Relaxed structures from a DFT study of these cases:
- MoO2Cl2 adsorbed on a full inhibitor layer of butanethiol (bound by BuSH + OH* → C4H9S* + H2O; 5.8 per nm²) on hydroxylated hexagonal La2O3(0001), with 10.0 OH per nm²
- the reaction [C4H9S]* + MoO2Cl2 → Cl* + [C4H9S]MoO2Cl at a full inhibitor layer of butanethiol (bound by BuSH + OH* → C4H9S* + H2O; 5.8 per nm²) on hydroxylated hexagonal La2O3(0001), with 10.0 OH per nm²
- the reaction MoO2Cl2 → MoO2Cl* + Cl* at a full inhibitor layer of butanethiol (bound by BuSH + OH* → C4H9S* + H2O; 5.8 per nm²) on hydroxylated hexagonal La2O3(0001), with 10.0 OH per nm²
- MoO2Cl2 adsorbed on a full inhibitor layer of butanethiol (bound by BuSH + OH* → C4H9S* + H2O; 5.8 per nm²), less one molecule per cell, on hydroxylated hexagonal La2O3(0001), with 10.0 OH per nm²
- the reaction [C4H9S]* + MoO2Cl2 → Cl* + [C4H9S]MoO2Cl at a full inhibitor layer of butanethiol (bound by BuSH + OH* → C4H9S* + H2O; 5.8 per nm²), less one molecule per cell, on hydroxylated hexagonal La2O3(0001), with 10.0 OH per nm²
- the reaction MoO2Cl2 → MoO2Cl* + Cl* at a full inhibitor layer of butanethiol (bound by BuSH + OH* → C4H9S* + H2O; 5.8 per nm²), less one molecule per cell, on hydroxylated hexagonal La2O3(0001), with 10.0 OH per nm²

They can include metastable forms and reference structures, such as a clean host or a free molecule. Learned potentials proposed many of the starting structures, and made any amorphous part.

A slab (C24Cl2H60La36MoO56S6), relaxed in r2SCAN+rVV10 with the first 45 atoms held:
185
Lattice="11.7859 0 0 -5.893 10.2069 0 0 0 32.5" pbc="T T F"
O 1.963 1.134 6
O 5.891 1.134 6
O 9.82 1.134 6
O -0.001 4.536 6
O 3.927 4.536 6
O 7.856 4.536 6
O -1.966 7.938 6
O 1.963 7.938 6
O 5.891 7.938 6
La -0.001 2.267 6.603
La 3.928 2.267 6.603
La 7.856 2.267 6.603
La -1.965 5.67 6.603
La 1.963 5.67 6.603
La 5.892 5.67 6.603
La -3.93 9.072 6.603
La -0.001 9.072 6.603
La 3.928 9.072 6.603
O 3.926 0 8.106
O 7.855 0 8.106
O 11.784 0 8.106
O 1.962 3.402 8.106
O 5.891 3.402 8.106
O 9.82 3.402 8.106
O -0.002 6.805 8.106
O 3.926 6.805 8.106
O 7.855 6.805 8.106
La 1.96 1.131 9.585
La 5.888 1.131 9.585
La 9.817 1.131 9.585
La -0.005 4.533 9.585
La 3.924 4.533 9.585
La 7.853 4.533 9.585
La -1.969 7.936 9.585
La 1.96 7.936 9.585
La 5.888 7.936 9.585
O -0.004 2.265 10.241
O 3.924 2.265 10.241
O 7.853 2.265 10.241
O -1.968 5.668 10.241
O 1.96 5.668 10.241
O 5.889 5.668 10.241
O -3.933 9.07 10.241
O -0.004 9.07 10.241
O 3.924 9.07 10.241
O 5.9 1.054 12.023
O 1.895 1.178 12.027
O 9.868 1.163 12.03
O 5.883 7.906 11.96
O 3.97 4.588 12.066
O 7.807 4.57 12.081
O -1.921 7.911 12.118
O 1.911 7.888 12.118
O 0.006 4.562 12.304
La 3.905 2.242 12.663
La 7.88 2.236 12.678
La -2.046 5.652 12.75
La 5.893 5.751 12.711
La -3.998 9.107 12.721
La 0.003 9.078 12.666
La 3.971 9.09 12.741
La -0.015 2.207 12.828
La 2.049 5.643 12.774
O 5.874 2.872 14.088
O 5.864 9.938 14.057
O 2.52 3.304 14.327
O 9.355 3.276 14.3
O -4.006 7.19 14.278
O 3.978 7.156 14.328
O 3.686 0.23 14.354
O 8.116 0.163 14.415
H 5.901 3.679 14.656
O -1.686 5.896 15.14
O 0.028 8.656 15.057
O 5.923 5.229 15.24
O 1.667 5.877 15.233
O 0.034 2.303 15.422
La 5.861 0.838 15.654
La 5.912 7.794 15.687
La 9.746 1.325 15.791
La 2.132 1.394 15.816
La 3.738 4.729 15.832
La 8.116 4.697 15.797
La 2.07 8.044 15.938
La -2.101 8.104 15.861
La -0.031 4.583 16.046
O 7.514 2.481 16.405
O 4.335 2.495 16.545
O 4.215 9.287 16.6
O -4.307 9.408 16.638
H 7.551 2.217 17.341
O -1.652 10.068 17.299
H 4.263 2.299 17.487
H -4.054 9.331 17.565
H 4.054 9.28 17.555
S -0.071 7.021 17.8
S 7.922 6.59 17.889
S 7.59 0.077 18.044
S -1.761 3.313 18.042
S 1.904 3.626 18.037
S 4.165 6.743 17.981
H -1.08 9.812 18.034
H 0.66 1.566 18.314
H 4.516 4.345 18.32
H 2.406 1.309 18.644
C 1.555 1.997 18.789
C 4.798 5.267 18.848
H 5.889 5.329 18.817
H 8.054 2.534 19.193
H 6.574 8.01 19.281
C 8.805 3.304 19.404
H 8.312 4.28 19.413
H -1.463 5.929 19.377
C -4.209 7.582 19.39
H -3.481 8.402 19.428
C -0.67 6.673 19.487
H 0.533 9.026 19.722
C 1.265 9.837 19.755
H -1.13 7.589 19.878
H 0.748 5.194 20.09
H 2.903 8.502 20.132
H 6.685 0.505 20.211
C 1.289 2.145 20.277
H 3.203 5.116 20.279
C 4.296 5.132 20.275
H 0.486 2.875 20.41
H 4.468 2.992 20.372
C 0.397 6.17 20.439
H 1.271 6.831 20.412
H -0.018 0.45 20.523
H 3.257 10.188 20.47
H 6.973 5.919 20.608
C 2.482 9.417 20.564
H 1.682 0.081 20.725
H 9.936 2.029 20.714
C 9.452 3.012 20.748
C 7.66 6.767 20.673
H 2.181 2.567 20.755
H 5.938 3.843 20.795
H -3.12 6.348 20.776
H -1.536 3.74 20.929
C 4.849 3.865 20.919
H 4.609 6.013 20.851
C 0.918 0.832 20.95
H 7.637 2.349 21.703
H 6.304 7.991 21.813
Cl -1.517 10.178 21.841
C 8.448 3.062 21.895
H 7.983 4.054 21.919
H -1.062 5.488 21.875
C -0.136 6.076 21.865
C 7.323 7.595 21.907
H -3.803 8.468 21.948
C 2.158 9.207 22.04
H 1.342 8.48 22.135
H -0.423 7.076 22.21
C 4.5 3.746 22.396
C 0.784 0.998 22.457
H 3.422 3.651 22.543
H 1.093 4.431 22.547
H 3.726 7.771 22.45
H 1.789 10.151 22.462
H -0.009 1.709 22.7
C 0.866 5.463 22.831
H 1.809 6.019 22.822
C 3.365 8.73 22.834
H 4.188 9.446 22.756
H 1.712 1.385 22.886
H 4.985 2.88 22.853
H 4.826 4.633 22.947
H 0.559 0.055 22.959
C 9.083 2.768 23.247
H 6.796 5.927 23.191
C 7.458 6.796 23.196
H 9.458 1.743 23.293
H -3.305 6.431 23.324
H -1.86 3.439 23.437
H 0.49 5.458 23.855
H 3.131 8.601 23.893
H 8.368 2.898 24.062
H 7.209 7.401 24.071
Mo -1.288 9.833 24.057
O -0.898 8.227 24.338
O -2.761 10.108 24.807
Cl 6.175 0.953 24.97

A slab (C24H60La36O54S6), relaxed in r2SCAN+rVV10 with the first 45 atoms held:
180
Lattice="11.7859 0 0 -5.893 10.2069 0 0 0 32.5" pbc="T T F"
O 1.963 1.134 6
O 5.891 1.134 6
O 9.82 1.134 6
O -0.001 4.536 6
O 3.927 4.536 6
O 7.856 4.536 6
O -1.966 7.938 6
O 1.963 7.938 6
O 5.891 7.938 6
La -0.001 2.267 6.603
La 3.928 2.267 6.603
La 7.856 2.267 6.603
La -1.965 5.67 6.603
La 1.963 5.67 6.603
La 5.892 5.67 6.603
La -3.93 9.072 6.603
La -0.001 9.072 6.603
La 3.928 9.072 6.603
O 3.926 0 8.106
O 7.855 0 8.106
O 11.784 0 8.106
O 1.962 3.402 8.106
O 5.891 3.402 8.106
O 9.82 3.402 8.106
O -0.002 6.805 8.106
O 3.926 6.805 8.106
O 7.855 6.805 8.106
La 1.96 1.131 9.585
La 5.888 1.131 9.585
La 9.817 1.131 9.585
La -0.005 4.533 9.585
La 3.924 4.533 9.585
La 7.853 4.533 9.585
La -1.969 7.936 9.585
La 1.96 7.936 9.585
La 5.888 7.936 9.585
O -0.004 2.265 10.241
O 3.924 2.265 10.241
O 7.853 2.265 10.241
O -1.968 5.668 10.241
O 1.96 5.668 10.241
O 5.889 5.668 10.241
O -3.933 9.07 10.241
O -0.004 9.07 10.241
O 3.924 9.07 10.241
O 5.901 1.054 12.024
O 1.895 1.178 12.03
O 9.867 1.16 12.031
O 5.882 7.906 11.96
O 3.971 4.588 12.067
O 7.808 4.569 12.083
O -1.922 7.912 12.119
O 1.909 7.888 12.118
O 0.007 4.561 12.304
La 3.905 2.243 12.663
La 7.881 2.236 12.676
La -2.045 5.653 12.745
La 5.894 5.751 12.711
La -4 9.108 12.72
La 0.002 9.078 12.664
La 3.968 9.088 12.74
La -0.017 2.207 12.827
La 2.049 5.643 12.774
O 5.879 2.868 14.09
O 5.853 9.928 14.064
O 2.526 3.313 14.33
O 9.362 3.273 14.299
O -4.005 7.196 14.28
O 3.978 7.153 14.335
O 3.687 0.235 14.352
O 8.118 0.16 14.422
H 5.9 3.674 14.659
O -1.683 5.898 15.133
O 0.027 8.662 15.06
O 5.928 5.23 15.237
O 1.663 5.886 15.234
O 0.042 2.3 15.417
La 5.861 0.842 15.654
La 5.912 7.803 15.687
La 9.753 1.32 15.79
La 2.146 1.403 15.821
La 3.74 4.746 15.829
La 8.119 4.695 15.789
La -2.103 8.106 15.853
La 2.066 8.05 15.945
La -0.031 4.582 16.038
O 7.524 2.477 16.411
O 4.344 2.51 16.544
O 4.205 9.286 16.618
O -4.313 9.416 16.637
H 7.552 2.222 17.349
O -1.674 10.076 17.287
H 4.28 2.324 17.488
H -4.048 9.344 17.561
H 4.05 9.281 17.574
S -0.075 7.016 17.808
S 7.942 6.587 17.874
S -1.742 3.307 18.036
S 1.908 3.648 18.03
S 4.187 6.742 17.997
H -1.095 9.85 18.025
S 7.545 0.091 18.065
H 0.701 1.569 18.343
H 4.572 4.34 18.264
H 2.457 1.341 18.632
C 1.6 2.016 18.795
C 4.838 5.25 18.821
H 5.928 5.326 18.79
H 8.115 2.482 19.214
H 6.664 8.056 19.279
C 8.834 3.287 19.404
H 8.303 4.242 19.397
H -1.427 5.922 19.418
C -4.137 7.587 19.377
H -3.376 8.376 19.411
C -0.638 6.673 19.508
H 0.623 8.95 19.766
C 1.305 9.802 19.788
H -1.096 7.588 19.903
H 0.786 5.197 20.099
H 3.032 8.564 20.059
H 4.467 2.909 20.222
C 4.349 5.051 20.245
H 6.689 0.433 20.276
C 1.371 2.168 20.289
H 3.255 5.05 20.262
H 9.197 0.058 20.405
H 0.508 2.822 20.438
C 0.452 6.182 20.442
H 1.33 6.834 20.375
C 2.583 9.447 20.53
H 0.249 0.356 20.609
H 5.972 3.695 20.644
H 6.934 5.984 20.611
H 10.048 2.099 20.719
H 2.233 2.682 20.725
C 9.502 3.049 20.749
H -3.121 6.248 20.723
C 7.702 6.762 20.655
H 1.986 0.164 20.764
C 4.889 3.738 20.806
H -1.534 3.828 20.924
H 4.681 5.893 20.864
C 1.155 0.839 20.999
H 7.73 2.277 21.695
H 6.559 8.182 21.793
C 8.498 3.034 21.897
H 7.975 3.996 21.932
H -0.97 5.547 21.935
C -0.03 6.11 21.887
C -4.297 7.614 21.9
H -3.491 8.353 21.975
C 2.362 9.189 22.016
H 1.601 8.412 22.144
H -0.274 7.119 22.243
C 4.583 3.54 22.283
H 4.036 7.842 22.28
C 1.049 1.021 22.507
H 3.507 3.553 22.469
H 1.192 4.433 22.497
H 1.96 10.093 22.489
H 4.421 9.533 22.597
H 4.978 2.591 22.653
C 3.649 8.768 22.714
H 0.219 1.686 22.76
C 0.997 5.464 22.806
H 1.949 6.001 22.768
H 1.962 1.47 22.906
H 5.024 4.34 22.883
H 0.891 0.072 23.024
H 6.632 6.041 23.118
C 9.153 2.756 23.243
C 7.44 6.776 23.169
H 9.611 1.764 23.258
H -3.411 6.227 23.313
H -1.847 3.487 23.452
H 0.663 5.445 23.846
H 3.501 8.601 23.782
H 8.429 2.801 24.059
H 7.275 7.393 24.054

A slab (C24H60La36O54S6), relaxed in r2SCAN+rVV10 with the first 45 atoms held:
180
Lattice="11.7859 0 0 -5.893 10.2069 0 0 0 32.5" pbc="T T F"
O 1.963 1.134 6
O 5.891 1.134 6
O 9.82 1.134 6
O -0.001 4.536 6
O 3.927 4.536 6
O 7.856 4.536 6
O -1.966 7.938 6
O 1.963 7.938 6
O 5.891 7.938 6
La -0.001 2.267 6.603
La 3.928 2.267 6.603
La 7.856 2.267 6.603
La -1.965 5.67 6.603
La 1.963 5.67 6.603
La 5.892 5.67 6.603
La -3.93 9.072 6.603
La -0.001 9.072 6.603
La 3.928 9.072 6.603
O 3.926 0 8.106
O 7.855 0 8.106
O 11.784 0 8.106
O 1.962 3.402 8.106
O 5.891 3.402 8.106
O 9.82 3.402 8.106
O -0.002 6.805 8.106
O 3.926 6.805 8.106
O 7.855 6.805 8.106
La 1.96 1.131 9.585
La 5.888 1.131 9.585
La 9.817 1.131 9.585
La -0.005 4.533 9.585
La 3.924 4.533 9.585
La 7.853 4.533 9.585
La -1.969 7.936 9.585
La 1.96 7.936 9.585
La 5.888 7.936 9.585
O -0.004 2.265 10.241
O 3.924 2.265 10.241
O 7.853 2.265 10.241
O -1.968 5.668 10.241
O 1.96 5.668 10.241
O 5.889 5.668 10.241
O -3.933 9.07 10.241
O -0.004 9.07 10.241
O 3.924 9.07 10.241
O 5.899 1.055 12.028
O 1.893 1.177 12.031
O 9.87 1.161 12.033
O 5.882 7.907 11.961
O 3.97 4.59 12.07
O 7.809 4.57 12.083
O -1.921 7.912 12.119
O 1.91 7.889 12.117
O 0.007 4.563 12.305
La 3.903 2.245 12.663
La 7.883 2.237 12.678
La -2.043 5.652 12.748
La 5.894 5.749 12.711
La -3.998 9.107 12.721
La 0.002 9.078 12.664
La 3.971 9.09 12.74
La -0.015 2.209 12.836
La 2.048 5.646 12.775
O 5.878 2.885 14.085
O 5.858 9.925 14.074
O 2.509 3.306 14.329
O 9.367 3.273 14.301
O -4 7.191 14.286
O 3.974 7.159 14.337
O 3.687 0.234 14.351
O 8.115 0.162 14.423
H 5.903 3.691 14.657
O -1.678 5.896 15.138
O 0.028 8.661 15.061
O 5.927 5.234 15.242
O 1.665 5.885 15.238
O 0.035 2.297 15.43
La 5.856 0.846 15.645
La 5.909 7.802 15.691
La 9.746 1.319 15.799
La 2.138 1.395 15.827
La 3.739 4.74 15.827
La 8.123 4.7 15.789
La -2.101 8.106 15.856
La 2.067 8.053 15.949
La -0.026 4.579 16.043
O 7.518 2.483 16.404
O 4.34 2.507 16.54
O 4.203 9.285 16.633
O -4.317 9.412 16.648
H 7.541 2.235 17.345
O -1.682 10.08 17.286
H 4.273 2.315 17.483
H -4.048 9.329 17.57
H 4.068 9.272 17.591
S -0.071 7.016 17.805
S 7.942 6.59 17.881
S -1.746 3.298 18.043
S 1.912 3.638 18.035
S 4.187 6.727 17.998
H -1.093 9.879 18.024
S 7.522 0.112 18.059
H 4.59 4.326 18.248
H 0.706 1.565 18.374
H 2.462 1.334 18.651
C 1.609 2.013 18.816
C 4.85 5.234 18.809
H 5.939 5.318 18.773
H 8.106 2.489 19.223
H 6.7 8.078 19.301
C 8.827 3.293 19.409
H 8.298 4.249 19.393
H -1.407 5.928 19.432
C -4.109 7.591 19.389
H -3.335 8.366 19.42
C -0.619 6.681 19.511
H 0.65 8.952 19.777
C 1.324 9.811 19.786
H -1.077 7.596 19.906
H 3.063 8.582 20.026
H 0.811 5.21 20.096
H 4.473 2.875 20.194
C 4.374 5.017 20.234
H 6.712 0.435 20.288
C 1.392 2.176 20.311
H 3.28 5.016 20.261
H 9.225 0.078 20.362
C 0.482 6.196 20.436
H 1.359 6.848 20.354
H 0.536 2.839 20.462
C 2.619 9.463 20.502
H 0.268 0.367 20.638
H 5.997 3.645 20.578
H 6.943 6 20.629
H 10.048 2.12 20.73
H 2.262 2.686 20.737
H -3.106 6.226 20.718
C 7.727 6.762 20.664
H 2.004 0.178 20.81
C 9.492 3.065 20.756
C 4.919 3.697 20.771
H -1.55 3.85 20.931
H 4.71 5.852 20.861
C 1.17 0.855 21.031
H 7.727 2.276 21.696
H 6.62 8.189 21.832
C 8.486 3.04 21.902
H 7.953 3.997 21.937
H -0.926 5.575 21.948
C 0.016 6.134 21.888
C -4.236 7.616 21.914
H -3.425 8.352 21.967
C 2.424 9.206 21.992
H 1.662 8.433 22.132
H -0.218 7.146 22.24
H 4.091 7.846 22.236
C 4.657 3.493 22.256
C 1.048 1.048 22.537
H 3.589 3.557 22.481
H 1.224 4.449 22.504
H 4.496 9.535 22.536
H 2.034 10.112 22.472
H 5.017 2.521 22.6
H 2.008 6.009 22.738
C 3.719 8.778 22.67
H 0.213 1.71 22.777
H 5.159 4.261 22.849
C 1.049 5.487 22.8
H 1.956 1.504 22.941
H 0.889 0.103 23.059
C 9.138 2.765 23.249
H 6.711 6.06 23.166
C 7.532 6.78 23.186
H 9.613 1.781 23.259
H -3.323 6.218 23.298
H -1.874 3.507 23.468
H 3.586 8.62 23.742
H 0.732 5.489 23.845
H 8.41 2.792 24.062
H 7.408 7.403 24.074

A slab (C24Cl2H60La36MoO56S6), relaxed in r2SCAN+rVV10 with the first 45 atoms held:
185
Lattice="11.7859 0 0 -5.893 10.2069 0 0 0 32.5" pbc="T T F"
O 1.963 1.134 6
O 5.891 1.134 6
O 9.82 1.134 6
O -0.001 4.536 6
O 3.927 4.536 6
O 7.856 4.536 6
O -1.966 7.938 6
O 1.963 7.938 6
O 5.891 7.938 6
La -0.001 2.267 6.603
La 3.928 2.267 6.603
La 7.856 2.267 6.603
La -1.965 5.67 6.603
La 1.963 5.67 6.603
La 5.892 5.67 6.603
La -3.93 9.072 6.603
La -0.001 9.072 6.603
La 3.928 9.072 6.603
O 3.926 0 8.106
O 7.855 0 8.106
O 11.784 0 8.106
O 1.962 3.402 8.106
O 5.891 3.402 8.106
O 9.82 3.402 8.106
O -0.002 6.805 8.106
O 3.926 6.805 8.106
O 7.855 6.805 8.106
La 1.96 1.131 9.585
La 5.888 1.131 9.585
La 9.817 1.131 9.585
La -0.005 4.533 9.585
La 3.924 4.533 9.585
La 7.853 4.533 9.585
La -1.969 7.936 9.585
La 1.96 7.936 9.585
La 5.888 7.936 9.585
O -0.004 2.265 10.241
O 3.924 2.265 10.241
O 7.853 2.265 10.241
O -1.968 5.668 10.241
O 1.96 5.668 10.241
O 5.889 5.668 10.241
O -3.933 9.07 10.241
O -0.004 9.07 10.241
O 3.924 9.07 10.241
O 5.907 1.038 11.967
O 1.918 1.202 12
O 9.845 1.189 12.037
O 5.88 7.934 11.951
O 7.774 4.542 12.085
O 4.008 4.556 12.092
O -0.002 4.557 12.22
O -1.893 7.871 12.209
O 1.893 7.894 12.215
La 3.934 2.199 12.732
La 7.847 2.227 12.729
La -2.044 5.58 12.735
La 2.044 5.59 12.74
La 5.889 5.793 12.731
La -3.976 9.129 12.69
La -0.019 9.123 12.729
La 3.976 9.116 12.721
La 0.004 2.223 12.771
O 5.939 10.001 14.111
O 3.41 0.048 14.292
O 2.56 3.327 14.318
O 9.188 3.329 14.349
O 5.9 2.286 14.365
O 4.116 7.219 14.388
O -4.121 7.271 14.387
O 2.656 10.157 14.541
H 5.913 3.176 14.778
O 5.903 4.95 15.069
O -1.683 5.923 15.1
O 1.674 5.929 15.118
O -0.001 2.562 15.211
O 0.05 8.978 15.207
La -2.093 8.147 15.681
La 5.899 8.076 15.677
La 1.98 1.364 15.768
La 9.877 1.406 15.829
La 3.767 4.765 15.825
La 2.122 8.099 15.781
La 8.064 4.749 15.853
La 0.009 4.698 16.098
La 5.831 0.871 16.492
O 4.166 2.519 16.563
O 7.559 2.51 16.596
O 0.088 0.056 16.876
O -2.45 10.052 17.109
H 7.795 2.452 17.534
H 3.883 2.587 17.496
S -3.945 7.03 17.726
H 11.749 0.011 17.832
S 4.079 6.947 17.805
S -0.026 7.237 17.777
S 2.634 10.073 17.84
S 1.857 3.492 18.046
S -1.798 3.61 18.037
H -2.556 10.044 18.069
H -0.209 8.981 18.684
H 5.785 5.589 18.819
H 4.203 4.78 18.88
H -4.206 9.093 18.93
O -0.264 9.968 18.88
C 4.721 5.733 19.029
Cl 5.725 2.483 19.24
H -0.012 5.309 19.2
H 6.257 7.965 19.234
C -4.443 8.054 19.165
H 8.328 4.651 19.422
C -0.227 6.363 19.377
H 8.22 2.892 19.518
C 8.915 3.734 19.531
H 1.261 1.77 19.599
C 1.222 2.859 19.648
H -1.287 6.444 19.628
C 2.806 9.634 19.591
H 0.177 3.159 19.701
H 2.771 8.546 19.659
H 4.943 9.692 19.759
O 3.177 0.592 20.044
H 10.051 1.041 19.984
H 1.925 10.044 20.086
C 4.075 10.181 20.217
H 1.69 6.619 20.266
H -2.696 7.79 20.387
Mo 4.815 0.446 20.47
C 4.525 6.192 20.466
C 0.658 6.907 20.479
C -3.776 7.639 20.462
H 0.636 7.996 20.478
H 7.847 6.569 20.621
H 4.902 7.213 20.581
H 3.065 3.106 20.725
H 3.458 6.234 20.697
C 2.008 3.354 20.844
C -2.113 3.74 20.85
H -1.32 4.487 20.829
H 1.949 4.446 20.892
H 10.163 2.773 20.997
H 6.28 5.191 21.19
H 4.826 4.254 21.337
O -0.966 9.215 21.357
C 5.22 5.264 21.452
H -4.154 9.491 21.482
H 6.387 8.281 21.716
C -4.316 8.423 21.655
C 4.116 9.969 21.734
H 8.357 5.039 21.942
H 0.351 5.338 21.932
C 0.236 6.424 21.863
H 7.882 3.358 22.003
C 8.753 4.024 22.035
H -0.831 6.632 22
H 4.202 8.898 21.95
H 10.923 0.226 22.118
H 1.661 1.661 22.117
C 1.472 2.74 22.137
H 8.586 1.349 22.171
H 0.384 2.862 22.171
Cl 5.3 1.766 22.329
H 2.003 9.942 22.269
C 8.795 0.32 22.468
H 2.105 6.988 22.814
C 5.068 5.708 22.899
H -2.593 8.176 22.945
C 1.029 7.102 22.971
C -3.67 8.007 22.971
H 0.805 8.17 22.998
H 5.464 6.714 23.057
H 4.018 5.712 23.199
H -3.843 6.947 23.177
H 3.174 3.243 23.382
C 2.089 3.353 23.387
C 9.475 3.889 23.369
H -1.476 4.59 23.435
H 8.95 0.308 23.548
H 9.877 2.881 23.5
H 1.86 4.419 23.453
H 5.598 5.031 23.573
H -4.08 8.576 23.808
H 0.789 6.685 23.951
H 8.802 4.09 24.205
H 1.708 2.875 24.292

A slab (C24H60La36O54S6), relaxed in r2SCAN+rVV10 with the first 45 atoms held:
180
Lattice="11.7859 0 0 -5.893 10.2069 0 0 0 32.5" pbc="T T F"
O 1.963 1.134 6
O 5.891 1.134 6
O 9.82 1.134 6
O -0.001 4.536 6
O 3.927 4.536 6
O 7.856 4.536 6
O -1.966 7.938 6
O 1.963 7.938 6
O 5.891 7.938 6
La -0.001 2.267 6.603
La 3.928 2.267 6.603
La 7.856 2.267 6.603
La -1.965 5.67 6.603
La 1.963 5.67 6.603
La 5.892 5.67 6.603
La -3.93 9.072 6.603
La -0.001 9.072 6.603
La 3.928 9.072 6.603
O 3.926 0 8.106
O 7.855 0 8.106
O 11.784 0 8.106
O 1.962 3.402 8.106
O 5.891 3.402 8.106
O 9.82 3.402 8.106
O -0.002 6.805 8.106
O 3.926 6.805 8.106
O 7.855 6.805 8.106
La 1.96 1.131 9.585
La 5.888 1.131 9.585
La 9.817 1.131 9.585
La -0.005 4.533 9.585
La 3.924 4.533 9.585
La 7.853 4.533 9.585
La -1.969 7.936 9.585
La 1.96 7.936 9.585
La 5.888 7.936 9.585
O -0.004 2.265 10.241
O 3.924 2.265 10.241
O 7.853 2.265 10.241
O -1.968 5.668 10.241
O 1.96 5.668 10.241
O 5.889 5.668 10.241
O -3.933 9.07 10.241
O -0.004 9.07 10.241
O 3.924 9.07 10.241
O 5.897 1.061 12.027
O 1.892 1.177 12.033
O 9.872 1.163 12.034
O 5.883 7.904 11.961
O 3.968 4.591 12.076
O 7.809 4.568 12.083
O -1.917 7.912 12.116
O 1.914 7.891 12.12
O 0.001 4.557 12.318
La 3.9 2.245 12.667
La 7.885 2.234 12.683
La -2.046 5.657 12.748
La 5.896 5.747 12.708
La -3.994 9.106 12.717
La 0.004 9.084 12.659
La 3.977 9.094 12.74
La 2.04 5.645 12.775
La -0.016 2.199 12.854
O 5.879 2.879 14.094
O 5.881 9.913 14.066
O 2.488 3.308 14.33
O 9.337 3.268 14.334
O -3.993 7.182 14.278
O 3.69 0.24 14.356
O 8.122 0.177 14.424
O 3.971 7.181 14.35
H 5.902 3.688 14.661
O 0.034 8.673 15.047
O -1.674 5.897 15.134
O 5.921 5.236 15.236
O 1.665 5.897 15.233
O 0.012 2.28 15.45
La 5.851 0.849 15.656
La 5.923 7.806 15.68
La 2.126 1.397 15.832
La 3.732 4.747 15.826
La 8.12 4.712 15.793
La 9.699 1.323 15.86
La -2.088 8.109 15.851
La 2.077 8.073 15.928
La -0.026 4.571 16.035
O 4.32 2.508 16.537
O 7.468 2.51 16.467
O 4.215 9.277 16.652
O -4.31 9.415 16.651
O -1.677 10.067 17.29
H 7.506 2.365 17.426
H 4.264 2.332 17.484
H 4.177 9.216 17.616
H -4.021 9.332 17.566
S -0.041 7.006 17.762
S 7.963 6.61 17.889
S 1.917 3.667 18.034
S 4.226 6.723 18.001
H -1.07 9.924 18.028
S 7.528 0.205 18.071
S -1.746 3.329 18.057
H 4.604 4.324 18.267
H 0.752 1.584 18.437
H 2.52 1.374 18.646
C 1.667 2.046 18.839
C 4.883 5.231 18.82
H 5.973 5.304 18.773
H 2.269 8.307 19.094
H 6.679 8.102 19.265
H 8.18 2.541 19.363
H 8.325 4.315 19.412
C -4.125 7.629 19.378
H -3.36 8.414 19.412
C 8.881 3.376 19.471
H -1.48 6.225 19.461
C -0.571 6.831 19.492
C 1.897 9.264 19.467
H -0.85 7.823 19.866
H 0.928 9.067 19.93
H 3.809 10.091 20.016
H 0.582 5.142 20.108
C 1.51 2.221 20.341
H 4.563 2.895 20.257
H 3.319 5.023 20.278
C 4.413 5.037 20.25
H 1.438 6.654 20.259
C 0.459 6.188 20.404
H 0.624 2.834 20.524
C 2.861 9.82 20.5
H 6.948 6.024 20.612
H 0.527 0.344 20.722
H 2.365 2.788 20.72
H 6.058 3.707 20.656
C 7.698 6.818 20.664
H 10.164 2.323 20.836
C 9.604 3.266 20.805
C 4.976 3.74 20.824
H -3.117 6.322 20.756
H 2.274 0.282 20.854
H 8.351 0.544 20.914
H -1.44 4.068 20.882
H 4.738 5.89 20.859
C 1.4 0.901 21.087
H 3.637 7.948 21.2
C 3.122 8.819 21.621
H 6.486 8.193 21.79
H 7.925 2.513 21.928
H 8.063 4.256 21.936
C 0.061 6.289 21.873
C -4.339 7.677 21.897
C 8.649 3.333 21.993
H -0.962 5.913 22.006
H 2.164 8.449 22.005
H -3.574 8.459 21.952
H 0.029 7.345 22.168
C 4.684 3.568 22.307
H 4.862 9.854 22.391
H 3.61 3.61 22.505
H 1.009 4.458 22.533
C 1.303 1.109 22.592
H 5.06 2.614 22.684
H 2.037 5.884 22.661
H 0.432 1.72 22.844
C 1.012 5.522 22.782
C 3.932 9.417 22.761
H 5.151 4.364 22.892
H 2.188 1.628 22.968
H 1.214 0.164 23.131
H 6.688 6.088 23.161
C 7.457 6.864 23.184
H 9.266 0.008 23.257
C 9.378 3.272 23.329
H -3.366 6.367 23.328
H 9.943 2.342 23.423
H -1.697 4.097 23.423
H 4.19 8.671 23.515
H 0.742 5.621 23.836
H 7.271 7.492 24.057
H 8.685 3.33 24.17
